Relaxed structures from a DFT study of C on Si's site near the interface of SiO2 on the polar faces of 4H-SiC (model 3)

They can include metastable forms and reference structures, such as a clean host or a free molecule. Learned potentials proposed many of the starting structures, and made any amorphous part.

A periodic cell (C183H16O124Si237), relaxed in HSE06:
560
Lattice="10.6704 11.089 0 -11.524 11.089 0 -0.2774 0.1456 26.3739" pbc="T T T"
C 4.119 4.5 0.606
C 3.266 7.493 0.589
C 3.682 15.58 0.622
C 2.845 18.567 0.595
C -0.972 3.016 0.74
C -5.593 9.64 0.692
C 5.501 9.655 0.686
C -3.497 11.875 0.687
C 7.603 11.883 0.677
C -6.498 12.615 0.708
C 4.595 12.617 0.718
C -1.399 14.102 0.745
C -4.389 14.856 0.679
C 6.697 14.854 0.695
C 0.034 0.055 0.756
C 1.953 2.184 0.754
C 1.15 5.223 0.752
C -1.807 5.97 0.798
C -4.792 6.707 0.779
C 6.309 6.716 0.766
C 0.328 8.175 0.803
C -2.589 8.98 0.824
C 8.508 8.976 0.825
C -8.689 10.412 0.839
C 2.404 10.416 0.842
C -0.395 11.145 0.762
C 1.524 13.273 0.765
C 0.72 16.309 0.76
C -2.233 17.059 0.803
C -0.097 19.262 0.803
Si -7.814 13.843 1.239
Si 0.722 3.5 1.346
Si -2.256 4.245 1.331
Si 2.861 5.746 1.266
Si -6.092 7.937 1.316
Si 5.005 7.948 1.301
Si -6.914 10.884 1.29
Si 4.179 10.889 1.296
Si -1.758 12.354 1.289
Si 9.341 12.356 1.285
Si -4.791 13.119 1.316
Si 6.304 13.117 1.323
Si 3.28 13.84 1.256
Si -2.679 15.334 1.332
Si -5.678 16.074 1.305
Si 5.411 16.07 1.319
Si 2.432 16.827 1.279
Si -0.11 6.457 1.375
Si -3.074 7.205 1.358
Si 2.023 8.663 1.381
Si -0.873 9.447 1.419
Si -3.926 10.18 1.379
Si 7.172 10.185 1.369
Si 0.294 14.587 1.354
Si -0.537 17.546 1.38
Si -3.5 18.294 1.362
Si 1.6 19.747 1.379
Si -1.299 20.536 1.417
Si -9.902 11.635 1.629
Si 1.192 11.635 1.635
C 0.743 3.5 3.236
C -2.247 4.238 3.223
C 2.882 5.733 3.178
C -3.084 7.216 3.241
C -6.093 7.941 3.209
C 5.005 7.944 3.198
C -3.934 10.161 3.249
C 7.164 10.163 3.243
C -6.932 10.889 3.204
C 4.163 10.888 3.207
C -1.799 12.365 3.21
C 9.3 12.366 3.208
C -4.8 13.113 3.205
C 6.297 13.11 3.209
C 3.29 13.85 3.179
C -7.805 13.852 3.166
C 0.315 14.588 3.243
C -2.674 15.327 3.225
C -5.668 16.07 3.195
C 5.426 16.069 3.206
C 2.453 16.82 3.188
C -3.513 18.305 3.243
C -0.102 6.46 3.257
C 2.036 8.668 3.266
C -0.923 9.425 3.294
C -0.529 17.549 3.261
C 1.611 19.756 3.266
C -1.35 20.516 3.292
C -9.912 11.634 3.419
C 1.183 11.632 3.424
Si 2.456 4.003 3.827
Si -3.526 5.475 3.843
Si 4.582 6.218 3.828
Si -3.089 13.599 3.842
Si 8.009 13.599 3.842
Si -6.092 14.347 3.821
Si 5.005 14.344 3.828
Si 2.027 15.091 3.838
Si -3.954 16.564 3.845
Si 4.152 17.305 3.841
Si 0.308 1.796 3.913
Si -0.535 4.737 3.865
Si 1.607 6.946 3.87
Si -1.373 7.695 3.887
Si -4.378 8.431 3.856
Si 6.717 8.434 3.853
Si -7.358 9.171 3.868
Si 3.739 9.169 3.866
Si -2.221 10.652 3.88
Si 8.876 10.654 3.878
Si -5.226 11.388 3.851
Si 5.871 11.386 3.852
Si -8.181 12.141 3.89
Si 2.913 12.137 3.895
Si -0.12 12.882 3.915
Si -0.964 15.826 3.869
Si 1.18 18.034 3.877
Si -1.802 18.787 3.886
Si 0.765 9.885 3.954
Si 0.339 20.976 3.95
C 2.461 4.001 5.728
C -3.521 5.475 5.737
C 4.585 6.218 5.722
C -4.376 8.427 5.748
C 6.715 8.428 5.747
C -5.224 11.384 5.743
C 5.872 11.382 5.743
C -3.089 13.601 5.738
C 8.009 13.601 5.738
C -6.084 14.347 5.721
C 5.014 14.345 5.724
C 2.033 15.09 5.739
C -3.953 16.564 5.74
C 4.158 17.307 5.735
C 0.32 1.792 5.793
C -0.525 4.74 5.758
C 1.61 6.952 5.759
C -1.376 7.693 5.777
C -7.359 9.176 5.762
C 3.737 9.172 5.759
C 0.762 9.898 5.826
C -2.229 10.646 5.769
C 8.867 10.649 5.769
C -8.195 12.14 5.778
C 2.901 12.134 5.777
C -0.108 12.876 5.792
C -0.955 15.829 5.761
C 1.183 18.042 5.768
C -1.807 18.786 5.774
C 0.333 20.992 5.822
Si -4.802 13.112 6.349
Si 0.76 3.52 6.391
Si -2.234 4.244 6.357
Si 2.887 5.721 6.358
Si -0.09 6.462 6.394
Si -3.088 7.199 6.371
Si -6.084 7.937 6.375
Si 5.008 7.933 6.375
Si 2.043 8.663 6.416
Si -0.954 9.413 6.416
Si -3.941 10.148 6.372
Si 7.154 10.148 6.373
Si -6.926 10.897 6.386
Si 4.171 10.893 6.383
Si -9.913 11.645 6.407
Si 1.184 11.64 6.408
Si -1.813 12.373 6.386
Si 9.285 12.375 6.387
Si 6.296 13.11 6.351
Si -7.783 13.871 6.374
Si 3.313 13.863 6.372
Si 0.329 14.603 6.389
Si -2.665 15.332 6.36
Si -5.667 16.074 6.354
Si 5.438 16.073 6.351
Si 2.459 16.811 6.379
Si -0.524 17.555 6.391
Si -3.52 18.29 6.369
Si 1.614 19.76 6.414
Si -1.382 20.505 6.415
C -2.223 4.248 8.236
C 2.883 5.725 8.231
C -4.805 13.11 8.228
C 6.295 13.106 8.231
C -2.658 15.337 8.239
C -5.676 16.076 8.244
C 5.437 16.074 8.235
C -3.511 18.292 8.25
C 0.77 3.525 8.284
C -0.076 6.47 8.288
C -3.076 7.2 8.253
C -6.085 7.934 8.262
C 5 7.925 8.267
C 2.041 8.662 8.309
C -0.95 9.418 8.303
C -3.939 10.14 8.257
C 7.154 10.138 8.26
C -6.934 10.898 8.267
C 4.163 10.888 8.261
C -9.918 11.646 8.299
C 1.18 11.638 8.3
C -1.808 12.368 8.258
C 9.291 12.371 8.261
C -7.791 13.877 8.26
C 3.307 13.86 8.251
C 0.334 14.601 8.276
C 2.457 16.813 8.267
C -0.516 17.564 8.28
C 1.61 19.765 8.301
C -1.378 20.51 8.304
Si -3.939 3.752 8.83
Si -4.379 14.845 8.83
Si -0.107 0.059 8.931
Si 2.042 2.285 8.919
Si -0.943 3.009 8.871
Si 4.123 4.517 8.908
Si 1.22 5.252 8.931
Si -1.784 5.976 8.878
Si -4.783 6.712 8.866
Si 6.308 6.712 8.865
Si 3.298 7.4 8.938
Si 0.331 8.194 8.947
Si -2.651 8.914 8.919
Si 5.439 9.649 8.881
Si -5.651 9.661 8.883
Si -8.638 10.405 8.917
Si 2.461 10.392 8.912
Si -0.535 11.145 8.93
Si -3.517 11.872 8.859
Si 7.583 11.87 8.862
Si -6.523 12.637 8.868
Si 4.577 12.622 8.868
Si 1.615 13.367 8.918
Si -1.381 14.092 8.872
Si 3.727 15.577 8.886
Si 0.755 16.327 8.912
Si -2.225 17.068 8.877
Si 2.882 18.528 8.923
Si -0.096 19.286 8.946
Si -3.08 20.004 8.919
C -0.921 3.014 10.745
C -3.93 3.753 10.69
C -4.764 6.715 10.741
C -3.527 11.863 10.728
C 7.579 11.855 10.733
C 4.567 12.616 10.749
C -6.543 12.665 10.747
C -1.388 14.084 10.748
C -4.4 14.857 10.69
C -5.202 17.807 10.737
C -0.112 0.068 10.84
C 3.996 4.633 10.831
C -1.733 5.974 10.759
C -2.639 8.905 10.83
C 5.418 9.619 10.762
C -5.656 9.662 10.765
C -8.641 10.412 10.81
C 2.463 10.369 10.8
C -0.543 11.154 10.837
C -9.477 13.377 10.82
C 1.619 13.366 10.823
C 3.721 15.577 10.776
C 0.751 16.328 10.809
C -2.206 17.074 10.759
C 2.877 18.523 10.831
C -3.067 19.992 10.829
C 1.378 5.301 10.859
C 3.25 7.235 10.874
C 0.333 8.212 10.861
C -0.087 19.301 10.864
Si -2.207 4.247 11.295
Si -5.218 4.985 11.295
Si -4.811 13.12 11.273
Si 6.295 13.107 11.275
Si -2.662 15.343 11.299
Si -5.701 16.101 11.293
Si 0.785 3.551 11.397
C 2.869 5.706 11.418
Si -3.049 7.154 11.429
Si -6.066 7.923 11.383
Si 4.992 7.87 11.379
Si -3.942 10.141 11.38
Si 7.145 10.124 11.379
Si -6.929 10.914 11.383
Si 4.168 10.88 11.381
Si 1.183 11.63 11.43
Si -9.917 11.655 11.435
Si -1.862 12.384 11.421
Si 9.251 12.392 11.427
Si 0.308 14.601 11.403
Si -3.5 18.247 11.427
Si -0.024 6.475 11.46
Si 2.054 8.645 11.479
Si -9.043 8.702 11.492
Si -0.947 9.438 11.51
Si -7.788 13.923 11.46
Si 3.335 13.865 11.461
Si 2.447 16.791 11.472
Si -0.512 17.567 11.458
Si -1.374 20.53 11.512
C -2.193 4.255 13.11
C -5.24 4.991 13.107
C 2.87 5.695 13.142
C -4.809 13.092 13.08
C 6.289 13.084 13.083
C -2.617 15.35 13.118
C -5.662 16.084 13.101
C 5.025 7.879 13.244
C 0.707 3.531 13.262
C -6.063 7.886 13.254
C -3.953 10.113 13.252
C 7.137 10.105 13.252
C -6.9 10.895 13.264
C 4.189 10.884 13.26
C -9.915 11.694 13.315
C 1.182 11.68 13.309
C -1.915 12.396 13.344
C 0.282 14.612 13.281
C -3.493 18.198 13.346
C -0.052 6.489 13.377
C -3.059 7.106 13.351
C -9.012 8.735 13.428
C 2.082 8.731 13.396
C 9.189 12.398 13.358
C -7.724 13.885 13.421
C 3.371 13.876 13.436
C 2.439 16.771 13.43
C -0.486 17.583 13.376
C -0.937 9.465 13.467
C -1.366 20.557 13.471
Si 0.246 1.817 13.834
Si -2.816 2.66 13.845
Si 4.596 6.132 13.77
Si 6.735 8.342 13.821
Si -4.348 8.353 13.827
Si -5.193 11.43 13.763
Si 5.895 11.419 13.76
Si -0.187 12.888 13.826
Si -3.244 13.753 13.842
Si 2.4 3.951 13.937
Si -0.591 4.762 13.867
Si -3.558 5.266 13.861
Si 1.686 6.986 13.933
Si 3.853 9.16 13.936
Si -8.157 12.129 13.898
Si 2.936 12.117 13.902
Si -5.875 14.402 13.864
Si 5.224 14.394 13.871
Si -1.01 15.855 13.875
Si -3.988 16.362 13.857
Si 4.209 17.232 13.851
Si -1.372 7.687 14.002
Si -7.233 9.171 13.952
Si -2.315 10.665 13.985
Si 8.775 10.662 13.988
Si 1.963 15.006 14.028
Si 1.226 18.095 14.031
Si -1.808 18.779 14.002
Si -10.287 10.013 14.064
Si 0.815 9.995 14.05
C -3.934 3.735 15.083
C -4.366 14.832 15.081
O 0.124 1.95 15.446
O 4.661 5.871 15.393
O 6.688 8.2 15.442
O 6.016 11.626 15.377
O -5.054 11.653 15.377
O -0.332 12.954 15.437
O -0.952 4.798 15.489
O -6.237 5.935 15.46
H -1.389 7.657 15.484
O -4.378 8.247 15.451
O -8.077 11.943 15.518
O 2.999 11.945 15.524
O -1.313 15.923 15.505
H -1.832 18.747 15.483
O 2.093 3.73 15.587
O 1.945 7.131 15.563
O -6.852 9.148 15.581
O 4.227 9.146 15.562
O -2.628 10.672 15.619
O 8.447 10.656 15.62
O 1.039 10.236 15.697
O -10.088 10.296 15.705
O 1.624 14.723 15.658
O 1.344 18.298 15.668
H -3.93 3.73 16.168
H -4.367 14.824 16.165
Si -3.972 11.097 16.439
Si 7.094 11.062 16.438
Si 1.086 2.745 16.469
Si -5.532 8.739 16.472
Si 5.53 8.699 16.454
Si 0.589 13.735 16.502
Si -9.119 11.307 16.576
Si 1.984 11.261 16.577
Si 4.619 5.981 16.999
Si -0.592 4.939 17.057
Si 1.868 6.785 17.146
Si -1.003 15.974 17.089
Si 4.291 17.132 17.056
O 6.289 9.894 17.248
Si 1.441 17.851 17.22
O 0.471 6.083 17.303
O -4.784 9.944 17.257
O 1.277 12.533 17.317
O -9.757 12.63 17.289
O 5.153 7.462 17.421
O 0.139 3.562 17.492
O 3.105 5.823 17.507
O -5.87 7.527 17.484
O 7.463 12.242 17.455
O -3.587 12.269 17.461
O -0.418 14.519 17.492
O 0.172 16.959 17.488
O 2.758 16.973 17.473
O -6.081 15.888 17.706
O -8.407 10.567 17.808
O 2.75 10.553 17.797
O 5.083 15.942 17.785
O -2.188 16.583 18.014
O -1.758 5.46 18.057
O 1.846 7.875 18.347
O 1.405 18.939 18.416
Si 7.171 12.727 18.944
Si -3.916 12.759 18.942
O -4.507 14.26 18.944
O 6.62 14.244 18.979
Si -5.823 15.177 19.134
Si 5.323 15.186 19.189
O -0.548 7.642 19.41
Si -8.528 10.542 19.42
Si 2.611 10.54 19.409
Si -1.888 17.357 19.435
O -1.004 18.731 19.425
Si -1.455 6.283 19.451
O -7.065 14.253 19.606
O 4.065 14.273 19.641
Si 0.952 8.22 19.672
O -4.982 11.775 19.674
O 6.089 11.765 19.681
Si 0.493 19.303 19.717
O -9.941 9.825 19.834
O 1.188 9.831 19.804
O 8.569 12.639 19.754
O -2.533 12.729 19.783
O -7.269 9.631 19.904
O 3.855 9.619 19.909
O -2.903 6.735 19.984
O -3.337 17.769 19.996
O -8.479 12.033 20.066
O 2.664 12.032 20.054
O -5.552 16.323 20.234
O -5.057 5.219 20.311
O -1.103 16.258 20.346
O -0.689 5.212 20.407
O -5.227 7.872 20.484
O 5.901 7.87 20.511
Si -7.683 13.273 20.748
Si -4.305 6.576 20.758
Si 3.435 13.275 20.761
Si -4.749 17.622 20.752
Si -6.321 8.942 21.017
Si 4.799 8.937 21.031
O 1.419 7.625 21.117
O 0.946 18.71 21.167
Si -5.243 11.696 21.282
Si 5.857 11.693 21.294
Si 8.648 12.725 21.359
Si -2.48 12.8 21.39
O -6.501 12.63 21.649
O -5.509 10.163 21.725
O 5.599 10.163 21.744
O 4.609 12.635 21.677
O -8.592 14.153 21.745
O -1.598 3.116 21.774
Si -0.733 4.465 21.836
O 2.503 14.14 21.751
O -2.113 14.294 21.834
Si -1.162 15.594 21.814
O -7.277 8.136 22.03
O 3.842 8.138 22.045
O 9.685 11.668 21.991
O -1.412 11.772 22.018
O -3.93 12.341 21.972
O 7.187 12.329 21.961
O 2.815 5.709 22.097
O 2.379 16.786 22.093
O -3.967 6.414 22.335
Si 2.494 7.288 22.281
O -4.428 17.38 22.326
Si 2.057 18.363 22.293
O 0.274 15.235 22.427
O 0.714 4.164 22.453
Si 2.315 4.266 22.624
Si 1.873 15.343 22.62
O -1.506 5.431 22.848
O -1.866 16.678 22.765
O 8.799 9.566 23.281
O -2.361 9.673 23.284
Si -2.868 6.007 23.434
Si 9.507 11.013 23.449
Si -3.284 17.035 23.405
Si -1.606 11.094 23.464
O 2.03 7.62 23.837
O 1.618 18.672 23.859
O -11.222 11.044 24.125
O -0.137 11.06 24.132
O 2.73 4.193 24.203
O 2.264 15.274 24.206
O -2.376 7.298 24.252
O -2.963 18.311 24.319
Si -3.014 8.742 24.433
Si -3.471 19.807 24.438
O -3.466 5.026 24.539
O 6.446 8.693 24.52
O 8.574 11.849 24.456
O -2.507 11.957 24.482
O -3.705 15.903 24.451
O -4.615 8.586 24.563
O 4.809 15.119 24.65
O -6.225 15.28 24.612
O -7.108 9.073 24.698
O 3.953 9.136 24.698
O -5.114 11.058 24.68
O 5.909 11.171 24.699
O -4.477 13.477 24.692
O 6.824 13.572 24.673
O 4.067 6.425 24.768
O 3.662 17.457 24.776
Si 3.163 7.753 25.047
Si 3.922 4.842 25.113
Si -7.91 7.702 25.058
Si 3.474 15.878 25.125
Si -5.692 9.64 25.216
Si 5.369 9.719 25.204
Si -3.946 12.069 25.211
Si 7.164 12.1 25.197
Si -4.764 14.955 25.198
Si 6.31 14.974 25.22
Si -10.703 11.488 25.577
Si 0.389 11.493 25.584
O 1.36 1.969 25.729
O 0.935 13.061 25.74
O -2.537 9.415 25.815
O 8.565 9.373 25.813
O -9.355 10.558 25.806
O 1.735 10.559 25.809
H -1.217 3.184 26.017
H 0.815 5.359 26.029
H 6.054 6.866 26.046
H -6.766 12.741 25.984
H 4.321 12.748 25.994
H -1.64 14.272 26.022
H 0.39 16.446 26.036
H -2.055 6.135 26.083
H -5.049 6.85 26.059
H 0.049 8.334 26.08
H -2.483 17.223 26.088
H -0.376 19.419 26.081
